DFT results

formula  case  method  remark  result
α-cristobalite SiO$_2$(101) with a single-silanol density of 4.9 nm⁻²  band of the rock of CH3 bonded to Si (the 3rd highest in wavenumber of 3 such; one mode per cell) at the reacting site before the step O-SiMe3* + InMe3 → O-InMe2* + SiMe4 (earlier: SiMe3(NMe2) binds at O-H and loses NMe2 as HNMe2), cell area 1.6 nm²  r2SCAN+rVV10  such values missed their lab check in r2SCAN+rVV10; less sure, as it couples to atoms that were held  harmonic normal-mode frequency 665 cm⁻¹; ν̃_harm with H replaced by ²H 501 cm⁻¹
clean Co(0001)  band of the skeletal bend at CH bonded to two C and Co (mixed with the Co-C stretch of CH bonded to two C and Co; the lower in wavenumber of 2 such; one mode per cell) at the reacting site after the step aniline → NHPh* + H* (aniline dissociates at a bond to H), cell area 0.8 nm²  r2SCAN+rVV10  such values missed their lab check in r2SCAN+rVV10; the product may have lower forms  harmonic normal-mode frequency 492 cm⁻¹; ν̃_harm with H replaced by ²H 457 cm⁻¹
GaAs (gallium arsenide)  magnesium–lithium complex (Mg$_{\mathrm{Ga}}$–Li$_{\mathrm{i}}$), charge 0, C2v symmetry, local vibrational mode: the 6th highest of 6  r²SCAN  may lie within the host's longitudinal optical band  mode frequency (harmonic) 295 cm⁻¹
fully passivated Si(100)-2×1 with one NH$_2$ on each dimer atom along one side of the row and one H on each along the other  band of the wag of NH2 bonded to Si (4 modes per cell) at the reacting site before the step N-H* + HfCl4 → N-HfCl3* + HCl, cell area 1.2 nm²  GGA-PBEsol  -  harmonic freq. (intensity-weighted avg.) 520 cm⁻¹